Crystal, Space group, System, Theory, Remark, Result
CoCu8, I4/mmm, -, PBEsol, without LO-TO splitting, maximum zone-center phonon frequency (no LO-TO splitting) 243 cm⁻¹
PbSi3O8, P2/m, -, PBEsol, -, "lowest optical phonon frequency at Γ (imaginary shown as negative) 130.2 cm⁻¹; κ_l,avg (300 K) 13.52 W m-1 K-1; directionally averaged lattice thermal conductivity at 300 K without isotope scattering 13.58 W m-1 K-1"
RbNa2H3, Immm, +0.75% [001] uniaxial strain, HSE06, -, calculated E_g (direct) 4.149 eV; strain energy 0.098 meV atom⁻¹; uniaxial stress (tension positive) 0.227 GPa
Fr2CuAgO4, Amm2, -, mTASK, doubtful, hole effective mass (harmonic mean over directions) 2.318 m0
K2Tl3InI6, C2, -, PBEsol, -, average volume per atom 41.4 Å3/atom
MnCuZn6, P4/mmm, "+2% equibiaxial strain in (001), other strain components zero", mTASK, -, DOS within ~0.2 eV of E_F 0.232 states/eV per atom; spin polarization near the Fermi level -16.71 %; max. atomic spin moment m_s 4.153 μB
Cd5Sn3Se8, R-3m, "+3% equibiaxial strain in (0001), other strain components zero", PBEsol, -, DOS within ~0.4 eV of E_F 0.155 states/eV per atom; strain energy 18.13 meV atom⁻¹; mean in-plane stress σ_∥ (positive = tensile) 3.825 GPa
In2C3N6, C2/m, -3% uniaxial strain along [100], optB88-vdW, -, calculated E_g (direct) 1.710 eV
BaSi6N8O, Imm2, -, B3LYP, -, calculated E_g (direct) 6.175 eV
dolomite-type BaB2SnO6, -, -1.5% equibiaxial strain in (0001), HSE06, -, calculated E_g (direct) 6.138 eV
V5RuSi2, P-4m2, -, optB86b-vdW, -, formation energy -0.58 eV per atom
YPdP, F-43m, -, TM, -, average volume per atom 19.9 Å3/atom
ordered Mg2In0.5Ga0.5NbN4, Pm, -, mBEEF, -, hole effective mass (harmonic mean over directions) 1.875 m0
Sn4PbSi3, R3m, on the lattice of Sn4GeSi3, r2SCAN, -, average distance from each atom to its closest neighbor 2.548 Å; average distance from the Pb site to its 4 nearest neighbors 2.657 Å
MnSb2, I4/mcm, -, HSEsol, doubtful, spin polarization near the Fermi level -2.62 %
BaLu2O4, Cmcm, -, PET-MAD-S 1.6 (machine-learned potential), -, "κ_l,avg (300 K) 7.151 W m-1 K-1; directionally averaged lattice thermal conductivity at 300 K without isotope scattering 7.170 W m-1 K-1"